- the reaction H2* → 2 H* on Mo(110) precovered with 2.3 PhEt per nm², 1.75 nm² cell, PhEt: ethylbenzene: harmonic transition-state theory on r²SCAN+rVV10//rev-vdW-DF2 (remark: the same calculation in rev-vdW-DF2 missed its lab check on clean surfaces' barriers) log10 of the reverse reaction rate per site in s⁻¹ at unit coverages and 300 °C 3.8, log10(s$_r$) at 300 °C, with s$_r$ the reactive sticking coefficient without blocking by the layer 0.0
- α-cristobalite SiO$_2$(101) surface with 2.4 OSi(CH3)3 and 2.4 OH groups per nm², C atom (in C5H2F6O2; bonded to 2 C and O) of reacted hexafluoroacetylacetone (enol) (turned into C6H5F6O2 (with CH3 from the slab, on Si)), 0.61 nm⁻² coverage: r²SCAN on r²SCAN+rVV10 geometries (remark: one of several forms of this termination; other products may be lower) ground-state Bader charge of C 0.43 e, C Bader charge (core-hole state, incl. hole charge) -0.55 e, number of electrons gained by the adsorbate on core-hole formation from Bader analysis, which overestimates the charge transfer 0.19
- a shorted capacitor of wurtzite Al0.67Sc0.33N (0001) between RuO2-ended SrRuO3(001) electrodes, 8 cation planes thick, ordered alloy with zigzag chains of the rarer cation, cubic perovskite SrRuO3 strained to fit the film, single domain: RPBE on r²SCAN+rVV10 geometries (remark: the same calculation in HSE06 missed its lab check; the electrode is strained by up to 6.2%; an electrode reconstructed; an interface reacted; a band edge is near the Fermi level in r2SCAN+rVV10, so carriers may spill into the film) Φ$_n$ (P pointing away from the interface) 2.44 eV, Φ$_n$ (P pointing toward the interface) 1.18 eV, p-type Schottky barrier with polarisation pointing away from the interface 0.05 eV, depth of the valence-band maximum below the electrode Fermi level (P toward the interface) 1.31 eV
- SiH$_3$(NiPr$_2$)/Ge(100)-(2×1)-H (one H bonded to each dimer atom), undissociated, 0.78 molecules/nm²: ωB97M-V//r²SCAN+rVV10 (remark: not checked against measurements) ΔE$_{ads}$ (negative means binding) -0.59 eV
- gaseous Fe(CO)3(CNMe), name: tricarbonyl(methyl isocyanide)iron: ωB97X-D3(BJ) (remark: a ground state's spin is unsure) shortest Fe–C bond length (central atom to ligand) 1.840 Å, max. central atom-ligand distance d(Fe-C) 1.983 Å, θ$_{min}$(C–Fe–C) 98 deg, ∠(C–Fe–C)_max 121 deg
- the aqueous reaction CH3C(O)OOH + SiH(OH)(CH3)(SiH3) → CH3COOH + Si(OH)2(CH3)(SiH3), undissociated molecules at 1 mol/L in pure water, no explicit solvent: PBE0-D3(BJ)/SMD//B3LYP-D4 (remark: checked against only a few measurements) change in Gibbs energy on reaction at 25 °C -435.5 kJ mol⁻¹
- a rearranged form of bare monoclinic HfO2(001), after adsorbing 2.8 HBr per nm², 1.05 nm² cell: r²SCAN+rVV10 (remark: from a provisional projection) initial-state average ICOHP of the back bonds to Hf left unbroken, for surface O that gains 1 added H neighbors -6.96 eV, post-modification mean ICOHP of surviving back bonds to Hf at surface O bonded to 1 added H -4.59 eV
- amorphous In-Ga-Zn oxide (In:Ga:Zn = 2:1:1), O atom (bonded to 1 Ga and 2 Zn at 1.81 to 1.91 Å), defect-free, quenched sample 7: r2SCAN (remark: such values missed their lab check; a learned potential made the glass) ¹⁷O quadrupolar coupling constant C_Q 4.74 MHz, quadrupolar asymmetry parameter η$_Q$ 0.44
- B$_2$Mo$_2$Ta (P4/mbm), after r2SCAN structural relaxation: r²SCAN with spin–orbit coupling + Boltzmann transport with a constant mean free path (remark: the same calculation in r2SCAN missed its lab check) apparent carrier concentration from the magnitude of the mean Hall coefficient at 295 K 2.74 ×10²² cm⁻³, 295 K Hall mobility per nm of MFP 1.91 cm² V⁻¹ s⁻¹
- baddeleyite-type TiO2 with 2 Zr for Ti in 8 formula units, one quasirandom arrangement, vanishing stress tensor, sp. gr. P1: r²SCAN+rVV10 (remark: not checked against measurements; the baddeleyite-type cell's phonons weren't tested) average bond length at the Ti sites 2.001 Å, ECN of Ti 6.3, average bond length at the Zr sites 2.105 Å, ECN of Zr 6.7
- interstitial H in amorphous In-Zn oxide (In:Zn = 1:1), mean over sites: DD-PBE0 (remark: a learned potential made the glass; not checked against measurements; some of its traps are shallow in r2SCAN, and may ionise in a larger cell) transition level (1+/1-) below E$_c$ -0.67 eV, (+1/-1) charge transition level below the conduction band minimum, after any downhill hop in each charge state -0.66 eV, depth of the (+1/-1) level below the conduction band edge with only the hydride included in charge state -1 -0.91 eV
- an O vacancy holding one H in amorphous In-Ga-Zn oxide (In:Ga:Zn = 3:2:1), charge -1, with H bonded to Ga at 1.60 Å, Zn at 2.24 Å, and 2.53 Å from the nearest O: r2SCAN (remark: a learned potential made the glass; this method's wavenumbers just missed their lab check) highest harmonic wavenumber of H 1691 cm-1, Bader charge on H -0.45 e
- wurtzite Al$_{0.67}$Sc$_{0.33}$N alloyed with Ga at 8.33% of the cation sites, (0001)-oriented film at +1% epitaxial strain, biaxial, one Al$_{28}$Sc$_{16}$Ga$_4$N$_{48}$ special quasirandom structure, uniform switching through the hexagonal layered (h-BN-type) phase: LDA (remark: not checked against measurements) ferroelectric switching barrier 138.9 meV per formula unit, ΔE between final and initial polarization states, E$_{final}$ − E$_{initial}$, with dopants kept on their original sites 2.7 meV per formula unit
- reaction Ni(tmeda)Cl* → NiCl* + tmeda* on Ni-terminated δ-Ni2Si(100) (axes b < a < c), tmeda: tetramethylethylenediamine: harmonic transition-state theory on rev-vdW-DF2 (remark: this method missed its lab check on barriers; the barrier may be far too high, as the path may not begin at the reactant's lowest pose) log10 of the forward rate coefficient in s⁻¹ at 200 °C 7.8, log10 of the forward rate coefficient in s⁻¹ at 300 °C 8.7, log10 of the forward rate coefficient in s⁻¹ at 400 °C 9.3, log10 of the reverse reaction rate per site in s⁻¹ at unit coverages and 300 °C 5.0
- Si(NH$_2$)$_2$(OH)-NHSiH$_3$ + NH$_3$ reaction in water (Si–N bond breaking, silicon nitride cluster model), 3 additional explicit water molecules, 1 M etchant, associative mechanism: ωB97M-V/SMD//B3LYP-D4 (remark: this method missed its lab check) G(reactant complex) − G(separated reactants) at 25 °C 19.3 kJ mol⁻¹, ΔG of TS1 for Si-N bond formation at 25 °C with respect to the separate reactants 51.9 kJ mol⁻¹, free energy of intermediate 1 (adduct) at 25 °C with respect to the separated reactants 49.6 kJ mol⁻¹, relative free energy of the second transition structure (H transfer) at 25 °C, with the sum of the isolated reactants set to zero 91.5 kJ mol⁻¹, G$_{rel}$ of intermediate 2 (adduct, 25 °C, reference: reactants at infinite separation) 90.2 kJ mol⁻¹, G$_{rel}$ of the 3rd intermediate (adduct, T = 25 °C, zero at isolated reactants) 75.8 kJ mol⁻¹
- Ta (tantalum) (Im-3m), freestanding (110) thin film (t = 1.17 nm), thickness: 5 atomic layers, top-side adsorbate: ordered O at 6.5 atoms/nm², temperature: 300 K, transport direction: [001]: r2SCAN (remark: not checked against measurements) ballistic Landauer conductance per width 20.4 G₀/nm, ballistic conductance per unit cross-sectional area 1.35 ×10¹⁵ S/m², ballistic conductance per unit area normalised by its bulk value 0.767, conductivity relative to bulk at the same constant relaxation time 0.589, fraction of the adsorbate-free film's ballistic conductance along the same lattice direction 0.875
- gas-phase protolysis Ir(C2H4)2Cp + CH3OH → Ir(C2H4)2(CH3O) + CpH: PBE0-D3(BJ)//ωB97X-D3(BJ) (remark: the same calculation in ωB97M-V missed its lab check on activation energies; the saddle lies below the separated products) H(TS) − H(separated reactants) at 298 K on the singlet (S = 0) surface 115.1 kJ mol⁻¹
- *Al(CH$_3$)$_3$I → *Al(CH$_3$)$_3$ + *I over Cu(111): RPBE//rev-vdW-DF2 (remark: this method puts whole depositions too far uphill; an adsorbate has partly split) energy change of the surface reaction, each species adsorbed on its own 0.02 eV
- NiSi2 (Fm-3m), P on Si's site next to a vacancy of Si, in the lowest form on its migration path: RPBE (remark: not checked against measurements) minimum principal component of the elastic dipole tensor (positive = expansive) -8.4 eV, middle principal value of the elastic dipole tensor P$_{ij}$ (positive = expands the crystal) -8.0 eV, highest principal component of the elastic dipole tensor, P$_{max}$ (positive for expansion of the host) -6.4 eV
- amorphous-phase InGaZnO$_4$, Zn atom (bonded to 4 O; 2.71 Å from the defect) at an O vacancy (charge 0; the missing O was bonded to 1 Ga and 2 Zn; nearest metals Zn at 1.6 Å, Ga at 1.7 Å, Zn at 1.8 Å, Zn at 2.7 Å and Zn at 3.3 Å): LAK on r²SCAN geometries (remark: such values missed their lab check; a learned potential made the glass) ⁶⁷Zn quadrupolar coupling constant C_Q 11.0 MHz
- SiH2(NEt2)2 adsorbed on Si(110), with one H on each top Si atom, undissociated, 0.60 molecules/nm²: rev-vdW-DF2//r²SCAN+rVV10 (remark: not checked against measurements) ΔE$_{ads}$ (negative means binding) -0.55 eV
- reaction Ru(C6H6)(chd)* → Ru(C6H6)* + chd* on Ru(0001) precovered with 7.5 O per nm², 1.59 nm² cell, chd: 1,3-cyclohexadiene: optB88-vdW//rev-vdW-DF2 (remark: the same calculation in rev-vdW-DF2 missed its lab check on clean surfaces' barriers) E$_{TS}$ − E$_{IS}$, with the adsorbed reactant as initial state 3.39 eV, transition-state energy relative to the gas-phase reactant 2.00 eV
- bcc vanadium, after r2SCAN structural relaxation: LAK ρ₀λ figure of merit in the constant-mean-free-path approximation 3.65 ×10⁻¹⁶ Ω m²
- the product complex of the gas-phase reaction Hf(N(CH3)2)3Cp + cyclo[NHSiH2NHSiH2] → Hf(cyclo[NSiH2NHSiH2])(N(CH3)2)2Cp + HN(CH3)2, singlet; second reactant: a molecular model of a silazane ring of two Si; surface modeled: silicon nitride: PBE0-D3(BJ)//ωB97X-D3(BJ) (remark: not checked against measurements; a structure keeps a stray imaginary mode) ΔH(298 K) relative to separated reactants -77.9 kJ mol⁻¹
- NiAl (nickel monoaluminide) (Pm-3m), freestanding (110) thin film (t = 0.61 nm), number of atomic layers N = 3: RPBE on rescaled r²SCAN geometries DOS at E$_F$ 0.561 states/(eV atom)
- clean Si0.75Ge0.25(001)-2×1, band of the antisymmetric Si-Cl stretch of Cl bonded to Si (one mode per cell) at the reacting site after the step SiH2Cl2(g) → SiHCl2* + H* (at the two atoms of one dimer (bare Si and bare Si)), 2.4 nm² surface cell: PBEsol (remark: the product may have lower forms) average length of the bonds undergoing the stretching vibration 2.059 Å
- the reaction Al(CH3)Br* → AlBr* + CH3* on Al/Sc-terminated Al3Sc(111): rev-vdW-DF2 (remark: this method missed its lab check) E$_{TS}$ − E$_{IS}$, with the adsorbed reactant as initial state 1.15 eV
- layered hexagonal (held flat) GaN with Gd on 4.17% of the cation sites, stress-free, one quasi-random Ga46Gd2N48 cell: r²SCAN+rVV10 average AIM (Bader) charge of Ga 1.70 e, average AIM (Bader) charge of Gd 1.90 e, average AIM (Bader) charge of N -1.71 e
- 2H-molybdenum disulfide, complex formed by Mo-site Nb and an interstitial H atom, 2H polytype, at the measured lattice, charge 0, Cs symmetry, local vibrational mode: the highest of 3, mainly a stretch of S-H: r2SCAN (remark: the structure may be metastable in r2SCAN) ω$_{harm}$ 2491 cm-1, harmonic LVM frequency ω after D-for-H substitution at the defect 1789 cm-1, harmonic LVM frequency with S-34 replacing one S-32 atom located 1.36 Å from the defect's H atom 2489 cm-1
- MeSH adsorbed on bare RuO2(110), coverage 0.85 per nm², reacted: split into CH3S (on Ru) and H (on O), 1 S-H bond opened: vdW-DF2 (remark: the same calculation in r2SCAN+rVV10 missed its lab check; other products may be lower) reactive chemisorption energy, gas-phase reference (negative = exothermic) -1.89 eV
- bare W(110), benzoic acid adsorbed, 1.13 nm² cell: transition-state theory on rev-vdW-DF2//r²SCAN+rVV10 (remark: this method missed its lab check on desorption) Arrhenius E$_a$ for molecular desorption at 250 °C 3.83 eV, log10 of the first-order rate constant for molecular desorption in s⁻¹ at 150 °C -25.4, log10 of the first-order rate constant for molecular desorption in s⁻¹ at 250 °C -16.7, log10 of the first-order rate constant for molecular desorption in s⁻¹ at 350 °C -10.8, log10 of the first-order rate constant for molecular desorption in s⁻¹ at 450 °C -6.5
- interstitial Cl in amorphous In-Ga-Zn oxide (In:Ga:Zn = 1:4:1), at a site where it rests at charge -1 as a chloride ion, with Cl bonded to In at 2.53 Å, In at 2.56 Å, Ga at 2.66 Å, Fermi level at the conduction band minimum, against ½Cl2: HSE06 (remark: a learned potential made the glass; not checked against measurements; one site in one model) formation energy in charge state -1 -0.75 eV